{"compound": "LaTeO", "space_group": "Cmce", "method": "DFT (r2SCAN)", "volume [Å³ per atom]": 23.7}
{"compound": "CaPtPdIn(110) surface", "space_group": "#216", "system": "t_film = 4.7 Å", "method": "DFT (r2SCAN)", "work function [eV]": 3.05}
{"compound": "LiSnBr3", "space_group": "#36", "method": "DFT-LDA", "hole mass (harmonic mean over directions) [m_e]": 2.103}
{"compound": "Pd2CuAl4", "space_group": "P4/mmm", "system": "Sn substituting for Al, 1 in 16", "method": "DFT-LDA", "density of states within about 0.4 eV of the Fermi level [states/eV per atom]": 0.289}
{"compound": "akimotoite (magnesium metasilicate)", "system": "Ga-for-Mg substitution (Ga(Mg)), 1/14 substitution", "method": "r²SCAN+rVV10", "remark": "doubtful: the cell isn't fully relaxed", "substitution energy [eV]": 5.31}
{"compound": "LaFeCN(100) surface", "space_group": "#129", "system": "t_film = 5.4 Å", "method": "DFT (r2SCAN)", "net moment [μB per atom]": 0.57}
{"compound": "YRhGa(010) surface", "space_group": "#62", "system": "t_film = 4.3 Å", "method": "r²SCAN+SOC", "remark": "doubtful: it includes the strain energy of another functional's geometry", "surface energy [J/m²]": 1.43}
{"compound": "In3AlAs3Sb", "space_group": "Pmm2", "system": "neutral In vacancy (next to 3 As and 1 Sb), 32-atom cell", "method": "DFT (PBEsol)", "computed gap between filled and empty levels [eV]": 0.000}
{"compound": "Ga2Al3P5", "space_group": "C2", "system": "(100) surface, 8.6 Å film", "method": "TASK", "electron affinity [eV]": 4.20}
{"compound": "WPt3", "space_group": "#194", "method": "hybrid DFT (HSE06)", "computed band gap [eV]": 0.00}
{"compound": "ScHf4N4", "space_group": "I4/m", "system": "neutral N vacancy, 36-atom cell, from the pure elements", "method": "PET-MAD-S 1.6 (machine-learned potential)", "defect formation energy [eV]": 4.13}
{"compound": "BaAuSn", "space_group": "#194", "method": "DFT (r2SCAN)", "lattice constant a [Å]": 4.716, "lattice constant c [Å]": 10.01}